Simulation summary

Compound; Symmetry; Theory; Density of states within about 0.2 eV of the Fermi energy [states/eV per atom]
Cs2CuPBr6; P4/mmm; r2SCAN; 0.157